Calculated properties

Compound, Space group, Method, Result
As₄CaGeNaSn₃, #160, r2SCAN+rVV10, weighted surface energy of the Wulff shape 0.59 J/m2; flatness of the Wulff polyhedron 1.25; elongation of the Wulff shape 1; sphericity of the equilibrium crystal shape 0.88; E_f of a 5 nm nanoparticle -0.322 eV/atom
lanthanum molybdenum oxide La₆MoO₁₂, #148, DFT (r2SCAN), weighted surface energy of the Wulff shape 0.66 J/m2; area fraction of the dominant facet family in the Wulff shape 73 %; flatness of the Wulff polyhedron 1; elongation of the Wulff shape 1.05; sphericity of the equilibrium crystal shape 0.86; E_f of a 5 nm nanoparticle -3.344 eV/atom